Calculated properties

formula & case & method & remark & result \\
\hline
aqueous cleavage of the Si-N bond of SiF2-NH in the ring SiF2NH(SiH2NH)2 (a cluster model of silicon nitride) by F⁻ & microsolvated by 3 extra waters, 1 mol/L etchant, associative route & ωB97M-V/SMD//B3LYP-D4 & this method missed its lab check & IM3 adduct electronic energy (vs. free reactants) -89.4 kJ mol⁻¹; E$_{el}$(TS4, Si–N cleavage) − E$_{el}$(separated reactants) -85.5 kJ mol⁻¹; E$_{elec}$(PC) rel. to isolated reactants -127.0 kJ mol⁻¹ \\
Si-O bond breaking by HF(aq) in SiO$_2$ modeled as a SiF$_3$-OSi(OH)F$_2$ cluster & microsolvated by 3 extra waters, 1 mol/L etchant, associative route & ωB97M-V/SMD//B3LYP-D4 & this method missed its lab check & IM3 adduct electronic energy (vs. free reactants) -77.4 kJ mol⁻¹; electronic energy of the fourth transition state relative to the separated reactants (Si-O breaks and H transfer) -55.4 kJ/mol; E$_{elec}$(PC) rel. to isolated reactants -64.5 kJ mol⁻¹ \\
aqueous cleavage of the Hf-N bond of Hf(NH2)3-NHHf(NH2)3 (a cluster model of a nitrogen-rich nitride of Hf) by HF2⁻ & 3 additional explicit water molecules, 1 M etchant, pathway in which the metal first binds the incoming group & ωB97M-V/SMD//B3LYP-D4 & this method missed its lab check; includes the metal's uptake of water; the metal may hold too few waters; forms with a further bridge, which can be much lower, were left out & electronic energy of the third intermediate relative to the separated reactants (with the bond whole and a new group other than water on the metal) -558.2 kJ/mol; E$_{el}$(TS4, Hf–N cleavage) − E$_{el}$(separated reactants) -511.6 kJ mol⁻¹; E$_{elec}$(PC) rel. to isolated reactants -545.5 kJ mol⁻¹ \\
Si-O bond breaking by HF(aq) in SiO$_2$ modeled as a Si(OSiH$_3$)F$_2$-OSiH$_3$ cluster & microsolvated by 6 extra waters, 1 mol/L etchant, associative route & ωB97M-V/SMD//B3LYP-D4 & this method missed its lab check & IM3 adduct electronic energy (vs. free reactants) -61.0 kJ mol⁻¹; E$_{el}$(TS4, Si–O cleavage) − E$_{el}$(separated reactants) -36.6 kJ mol⁻¹; E$_{elec}$(PC) rel. to isolated reactants -59.7 kJ mol⁻¹ \\
the aqueous cleavage of the Si-O bond of Si(OH)F2-OSiH3 (a cluster model of SiO2) by NH3 & 3 further explicit waters, etchant at 1 mol/L, associative path & ωB97M-V/SMD//B3LYP-D4 & this method missed its lab check & IM3 adduct electronic energy (vs. free reactants) -38.9 kJ mol⁻¹; E$_{el}$(TS4, Si–O cleavage) − E$_{el}$(separated reactants) -30.5 kJ mol⁻¹; E$_{elec}$(PC) rel. to isolated reactants -58.4 kJ mol⁻¹ \\
Si-O bond breaking by NH$_3$(aq) in SiO$_2$ modeled as a Si(OSiH$_3$)(OH)$_2$-OSiH$_3$ cluster & microsolvated by 3 extra waters, 1 mol/L etchant, associative route & ωB97M-V/SMD//B3LYP-D4 & this method missed its lab check & IM3 adduct electronic energy (vs. free reactants) 13.4 kJ mol⁻¹; E$_{el}$(TS4, Si–O cleavage) − E$_{el}$(separated reactants) 16.4 kJ mol⁻¹; E$_{elec}$(PC) rel. to isolated reactants -27.9 kJ mol⁻¹ \\
reaction of the HF₂⁻ anion with NbO(OH)₂–ONbO(OH)₂ (model compound for Nb₂O₅) that cleaves the Nb–O linkage in water & 3 additional explicit H₂O, etchant at 1 mol L⁻¹, path starting with binding of the new group at the metal center & ωB97M-V/SMD//B3LYP-D4 & this method missed its lab check; includes the metal's uptake of water; the metal may hold too few waters; forms with a further bridge, which can be much lower, were left out & electronic energy of the third intermediate relative to the separated reactants (with the bond whole and a new group other than water on the metal) -160.2 kJ/mol; E$_{el}$(TS4, Nb–O cleavage) − E$_{el}$(separated reactants) -131.0 kJ mol⁻¹; E$_{elec}$(PC) rel. to isolated reactants -127.0 kJ mol⁻¹ \\
water attack on cluster-modeled SiO$_2$ (Si(OSiH$_3$)$_2$Cl-OSiH$_3$) with Si-O bond rupture in aqueous solution & associative mechanism, in pure water, 3 extra water molecules treated explicitly & ωB97M-V/SMD//B3LYP-D4 & this method missed its lab check & IM3 adduct electronic energy (vs. free reactants) -10.9 kJ mol⁻¹; E$_{el}$(TS4, Si–O cleavage) − E$_{el}$(separated reactants) -6.3 kJ mol⁻¹; E$_{elec}$(PC) rel. to isolated reactants -26.8 kJ mol⁻¹ \\
HF/H$_3$O⁺ pathway for Si–O cleavage of the SiO_xN_y model cluster SiF$_3$-OSi(NH$_2$)$_3$ in water & 1 M pre-complexed etchant, +3 explicit H2O, associative route & ωB97M-V/SMD//B3LYP-D4 & this method missed its lab check & IM3 adduct electronic energy (vs. free reactants) -136.3 kJ mol⁻¹; electronic energy of the fourth transition state relative to the separated reactants (Si-O breaks and H transfer) -119.8 kJ/mol; E$_{elec}$(PC) rel. to isolated reactants -139.1 kJ mol⁻¹ \\
water attack on cluster-modeled SiCN (Si(CH$_3$)(NH$_2$)$_2$-NHSiH$_3$) with Si-N bond rupture in aqueous solution & associative mechanism, in pure water, 3 extra water molecules treated explicitly & ωB97M-V/SMD//B3LYP-D4 & this method missed its lab check & IM3 adduct electronic energy (vs. free reactants) -42.4 kJ mol⁻¹; E$_{el}$(TS4, Si–N cleavage) − E$_{el}$(separated reactants) -38.5 kJ mol⁻¹; E$_{elec}$(PC) rel. to isolated reactants -91.1 kJ mol⁻¹ \\
the aqueous cleavage of the Si-N bond of Si(NH2)2F-NHSiH3 (a cluster model of silicon nitride) by NH2OH (by its O) & 3 further explicit waters, etchant at 1 mol/L, associative path & ωB97M-V/SMD//B3LYP-D4 & this method missed its lab check & IM3 adduct electronic energy (vs. free reactants) -98.6 kJ mol⁻¹; electronic energy of TS4 (H transfer) relative to the separated reactants -55.6 kJ mol⁻¹; electronic energy of INT4 (adduct) relative to the separated reactants -60.2 kJ mol⁻¹; electronic energy of the fifth transition state relative to the separated reactants (Si-O forms) -30.9 kJ/mol; electronic energy change from the separated reactants to the fifth intermediate (an adduct) -110.2 kJ mol⁻¹; electronic energy of the sixth transition state relative to the separated reactants (H transfer) -62.5 kJ/mol \\
HF-aided reaction of Si(NH$_2$)$_2$F-NHSiH$_3$ (SiN cluster model) with liquid water to break the Si-N bond & microsolvated by 3 extra waters, 1 mol/L etchant, associative route & ωB97M-V/SMD//B3LYP-D4 & this method missed its lab check & IM3 adduct electronic energy (vs. free reactants) -129.9 kJ mol⁻¹; electronic energy of the fourth transition state relative to the separated reactants (Si-O forms) -107.2 kJ/mol; electronic energy of INT4 (adduct) relative to the separated reactants -122.3 kJ mol⁻¹; electronic energy of the fifth transition state relative to the separated reactants (2 H transfers) -106.3 kJ/mol; electronic energy change from the separated reactants to the fifth intermediate (an adduct) -118.3 kJ mol⁻¹; electronic energy of the sixth transition state relative to the separated reactants (2 H transfers) -104.0 kJ/mol \\
aqueous cleavage of the Si-O bond of SiF3-OAs(OH)2 (a cluster model of arsenic-doped oxide) by HF with H3O⁺ & 1 M pre-complexed etchant, +3 explicit H2O, associative route & ωB97M-V/SMD//B3LYP-D4 & this method missed its lab check & IM3 adduct electronic energy (vs. free reactants) -82.3 kJ mol⁻¹; E$_{el}$(TS4, Si–O cleavage) − E$_{el}$(separated reactants) -59.4 kJ mol⁻¹; E$_{elec}$(PC) rel. to isolated reactants -88.3 kJ mol⁻¹ \\
Si–O bond hydrolysis of Si(OH)$_3$-OH in water & associative mechanism, in pure water, 3 extra water molecules treated explicitly & ωB97M-V/SMD//B3LYP-D4 & this method missed its lab check & IM3 adduct electronic energy (vs. free reactants) -3.2 kJ mol⁻¹; E$_{el}$(TS4, Si–O cleavage) − E$_{el}$(separated reactants) 1.0 kJ mol⁻¹; E$_{elec}$(PC) rel. to isolated reactants -42.8 kJ mol⁻¹ \\
the aqueous cleavage of the Si-N bond of Si(OSiH3)2(OH)-NHSiH3 (a cluster model of silicon oxynitride) by water & 3 further explicit waters, in pure water, associative path & ωB97M-V/SMD//B3LYP-D4 & this method missed its lab check & IM3 adduct electronic energy (vs. free reactants) -44.1 kJ mol⁻¹; E$_{el}$(TS4, Si–N cleavage) − E$_{el}$(separated reactants) -34.4 kJ mol⁻¹; E$_{elec}$(PC) rel. to isolated reactants -67.3 kJ mol⁻¹ \\
Si-O bond breaking by HF(aq) in SiO$_2$ modeled as a SiF$_3$-OSi(OH)$_2$F cluster & microsolvated by 3 extra waters, 1 mol/L etchant, associative route & ωB97M-V/SMD//B3LYP-D4 & this method missed its lab check & IM3 adduct electronic energy (vs. free reactants) -76.7 kJ mol⁻¹; E$_{el}$(TS4, Si–O cleavage) − E$_{el}$(separated reactants) -58.7 kJ mol⁻¹; E$_{elec}$(PC) rel. to isolated reactants -68.6 kJ mol⁻¹ \\